Calculated properties

crystal & symmetry & case & method & remark & result \\
\hline
ordered Sc$_{0.75}$Ga$_{0.25}$N & Pmmm & Si$_\text{N}$ defect (site 4 of 5), doped with 12.5% silicon & PBEsol0 & doubtful & net spin magnetisation per cell 0.200 μ_B; largest local magnetic moment (spin contribution) 0.040 μ_B \\
ordered In$_{0.5}$Al$_{0.5}$I$_{2}$ & P2$_{1}$/m & neutral Vac$_\text{I}$ defect (site 1 of 6), calculated in a cell of 24 atoms & DFT-LDA & - & net spin magnetisation per cell 1.004 μ_B; largest local magnetic moment (spin contribution) 0.127 μ_B \\
Ta$_{4}$V$_{2}$C$_{3}$ & P3m1 & Mn$_\text{Ta}$ defect (site 3 of 4), substituted fraction x = 1/16 & HISS & doubtful & net spin magnetisation per cell 3.484 μ_B \\
MgAl$_{2}$O$_{4}$ & Cmcm & Au$_\text{Mg}$ defect, substituted fraction x = 1/10 & DFT-LDA & - & net spin magnetisation per cell 1 μ_B; largest local magnetic moment (spin contribution) 0.483 μ_B \\
MgLu$_{2}$TiO$_{6}$ & P2$_{1}$/c & Bi$_\text{Ti}$ defect, substituted fraction x = 1/4 & DFT (PBEsol) & - & net spin magnetisation per cell 1 μ_B; largest local magnetic moment (spin contribution) 0.162 μ_B \\
Sc2GaAl2N5 & Imm2 & neutral Ga vacancy, 50-atom cell & DFT (PBEsol) & - & net spin magnetisation per cell 3 μ_B; largest local magnetic moment (spin contribution) 0.559 μ_B \\
Sc5CoZn4 & P4/mmm & Al substituting for Zn (8-fold site), 1 in 16 & r2SCAN meta-GGA & doubtful & net spin magnetisation per cell 2.201 μ_B \\
orthorhombic perovskite KNbO$_{3}$ & - & Ru$_\text{Nb}$ defect, substituted fraction x = 1/8 & r2SCAN+D3(BJ)-ATM & - & net spin magnetisation per cell 3 μ_B; largest local magnetic moment (spin contribution) 1.559 μ_B \\
FeTeO$_{3}$F & P2$_{1}$/c & neutral Vac$_\text{O}$ defect (site 3 of 3), calculated in a cell of 48 atoms & r2SCAN+rVV10 & not the ground state & net spin magnetisation per cell 38 μ_B; largest local magnetic moment (spin contribution) 4.056 μ_B \\
B3 MgSe & - & Ni$_\text{Mg}$ defect, substituted fraction x = 1/27 & rev-vdW-DF2 & - & net spin magnetisation per cell 1.999 μ_B; largest local magnetic moment (spin contribution) 1.232 μ_B \\
Sc$_{3}$InAl$_{2}$N$_{6}$ & Pmmm & Hg$_\text{Al}$ defect, substituted fraction x = 1/8 & WC & doubtful & net spin magnetisation per cell 0.390 μ_B; largest local magnetic moment (spin contribution) 0.064 μ_B \\
Sr$_{3}$Ti$_{2}$SnO$_{9}$ & P-3m1 & neutral Ti$_\text{Sr}$ defect (site 1 of 2), calculated in a cell of 30 atoms & DD-r2SCANH & - & net spin magnetisation per cell 2 μ_B; largest local magnetic moment (spin contribution) 1.677 μ_B \\
KMnSbI$_{6}$ & P312 & neutral K$_\text{i}$ defect, calculated in a cell of 27 atoms & DFT (PBEsol) & doubtful: the cell's symmetry or starting geometry may have kept it from a lower structure & net spin magnetisation per cell 14 μ_B \\
Li8TeSe3O16 & P2 & neutral Li vacancy (site 2 of 5), 28-atom cell & PBEsol+SOC & - & net spin magnetisation per cell 0.996 μ_B; largest local magnetic moment (spin contribution) 0.491 μ_B; largest magnitude of the atomic orbital moment μ$_{L}$ 0.003 μ_B \\
Fr$_{2}$TlTaO$_{4}$ & Imm2 & neutral Vac$_\text{Tl}$ defect, calculated in a cell of 32 atoms & DFT (PBEsol) & doubtful: the cell isn't fully relaxed & net spin magnetisation per cell 1 μ_B; largest local magnetic moment (spin contribution) 0.163 μ_B \\
zinc-blende CdTe & F-43m & Nb$_\text{Cd}$ defect, doped with 12.5% niobium & DFT (PBEsol) & - & net spin magnetisation per cell 2.926 μ_B; largest local magnetic moment (spin contribution) 1.671 μ_B \\
RbCuC$_{2}$ & P4$_{2}$/mmc & neutral Vac$_\text{Cu}$ defect, calculated in a cell of 32 atoms & r2SCAN meta-GGA & - & net spin magnetisation per cell 1 μ_B; largest local magnetic moment (spin contribution) 0.141 μ_B \\
Cu$_{3}$Nb$_{2}$O$_{8}$ & P-1 & Ir$_\text{Cu}$ defect (site 1 of 2), substituted fraction x = 1/6 & AK13 & not the ground state & net spin magnetisation per cell 4.003 μ_B; largest local magnetic moment (spin contribution) 0.615 μ_B \\
Sn$_{2}$PtS$_{3}$Se$_{3}$ & P3m1 & Sb$_\text{Sn}$ defect (site 2 of 2), substituted fraction x = 1/8 & HSE06+D3(BJ) & doubtful & net spin magnetisation per cell 0.500 μ_B; largest local magnetic moment (spin contribution) 0.100 μ_B \\
GeCu2O4 & C2/c & Sn substituting for Ge, 1 in 4 & DFT (PBEsol) & doubtful: it relaxed to a cell whose proportions differ from the given one's by over 8% & net spin magnetisation per cell 0.000 μ_B; largest local magnetic moment (spin contribution) 0.554 μ_B \\
rock-salt PbTe & - & Pd$_\text{Pb}$ defect, substituted fraction x = 1/16 & TASK & doubtful & net spin magnetisation per cell 0.482 μ_B; largest local magnetic moment (spin contribution) 0.200 μ_B \\
monoclinic Ga$_{2}$Se$_{3}$ & - & Co$_\text{Ga}$ defect (site 2 of 2), substituted fraction x = 1/12 & DFT (PBEsol) & - & net spin magnetisation per cell 2 μ_B; largest local magnetic moment (spin contribution) 1.583 μ_B \\
ZnWO$_{4}$ & P2/c & Ti$_\text{W}$ defect, substituted fraction x = 1/4 & r2SCAN+D3(BJ)-ATM & - & net spin magnetisation per cell 2 μ_B; largest local magnetic moment (spin contribution) 0.351 μ_B \\
CsSrCl$_{3}$ & P4/mbm & Se$_\text{Cl}$ defect (2-fold site), substituted fraction x = 1/18 & r2SCAN+rVV10 & - & net spin magnetisation per cell 1 μ_B; largest local magnetic moment (spin contribution) 0.738 μ_B \\